Simulation summary

B$_{2}$NP in R3m, (11$\bar{2}$0) face, 8.7 Å thick | GGA-PBE | computed E$_{g}$: 0.28 eV